Simulation summary

| Compound | Space group | Case | Functional | Remark | Result |
|---|---|---|---|---|---|
| 2H-silicon carbide | - | interstitial Ni atom (Niᵢ) | the study of a defect in DD-RSH-CAM (with r2SCAN's lattice and size correction) | - | DD-RSH-CAM donor ionization energy 1.36 eV; DD-RSH-CAM energy separation between the deepest defect level and the nearer of the VBM and CBM 1.36 eV |
| alpha-Bi2O3 | P21/c | Co on Bi's site | the study of a defect in DD-RSH-CAM (with r2SCAN's lattice and size correction) | - | DD-RSH-CAM donor ionization energy 3.17 eV; defect acceptor level above the VBM (DD-RSH-CAM) 1.33 eV; DD-RSH-CAM energy separation between the deepest defect level and the nearer of the VBM and CBM 1.33 eV |
| As2 Ge1 Te4 | R3̄m, no. 166 | As interstitial (Asᵢ) | a hydrogen-like model (on r2SCAN+rVV10's band mass) | a hydrogen-like estimate | DD-RSH-CAM donor ionization energy 0.00 eV |
| Mg5 O6 Zn1 | C2/m, no. 12 | substitutional Ca impurity at the Mg site (Ca_{Mg}) | the study of a defect in DD-RSH-CAM (on r2SCAN's structures) | - | DD-RSH-CAM donor ionization energy 6.87 eV; DD-RSH-CAM energy separation between the deepest defect level and the nearer of the VBM and CBM 0.56 eV |
| Ca1 O3 Sn2 | Pnma, no. 62 | antisite Sn on the Ca sublattice (Sn_{Ca}) | the study of a defect in DD-RSH-CAM (with r2SCAN+rVV10's lattice and size correction) | - | DD-RSH-CAM donor ionization energy 1.19 eV; DD-RSH-CAM energy separation between the deepest defect level and the nearer of the VBM and CBM 1.19 eV |
| monoclinic gallium oxide | - | substitutional Ge impurity at the Ga site (Ge_{Ga}) | a hydrogen-like model (on r2SCAN's band mass) | a hydrogen-like estimate | DD-RSH-CAM donor ionization energy 0.03 eV; DD-RSH-CAM energy separation between the deepest defect level and the nearer of the VBM and CBM 0.03 eV |
| β-thallium tellurite | - | interstitial N atom (Nᵢ) | the study of a defect in DD-RSH-CAM (with r2SCAN+rVV10's lattice and size correction) | - | DD-RSH-CAM donor ionization energy 1.99 eV; defect acceptor level above the VBM (DD-RSH-CAM) 2.27 eV |
| Al2SbAs | P-4m2 | interstitial Cu | a hydrogen-like model (on r2SCAN+rVV10's band mass) | a hydrogen-like estimate | DD-RSH-CAM donor ionization energy 0.02 eV; DD-RSH-CAM energy separation between the deepest defect level and the nearer of the VBM and CBM 0.02 eV |
| Ba5Sc6O14 | Cmc21 | Mg on Sc's site | the study of a defect in DD-RSH-CAM (with r2SCAN's lattice and size correction) | - | DD-RSH-CAM donor ionization energy 4.11 eV; defect acceptor level above the VBM (DD-RSH-CAM) 2.80 eV; DD-RSH-CAM energy separation between the deepest defect level and the nearer of the VBM and CBM 2.80 eV |
| Al2 O4 Sn1 | Ama2, no. 40 | interstitial F atom (Fᵢ) | the study of a defect in DD-RSH-CAM (with r2SCAN's lattice and size correction) | - | DD-RSH-CAM donor ionization energy 3.38 eV; defect acceptor level above the VBM (DD-RSH-CAM) 2.46 eV; DD-RSH-CAM energy separation between the deepest defect level and the nearer of the VBM and CBM 2.46 eV |
| Mg2 Se1 Te1 | R3m, no. 160 | interstitial Ag atom (Agᵢ) | the study of a defect in DD-RSH-CAM (with r2SCAN+rVV10's lattice and size correction) | - | DD-RSH-CAM donor ionization energy 0.28 eV; defect acceptor level above the VBM (DD-RSH-CAM) 3.13 eV; DD-RSH-CAM energy separation between the deepest defect level and the nearer of the VBM and CBM 0.28 eV |
| Mg3ZnSe4 | P-43m | Zn on Mg's site | the study of a defect in DD-RSH-CAM (with r2SCAN+rVV10's lattice and size correction) | - | DD-RSH-CAM donor ionization energy 3.59 eV; DD-RSH-CAM energy separation between the deepest defect level and the nearer of the VBM and CBM 0.51 eV |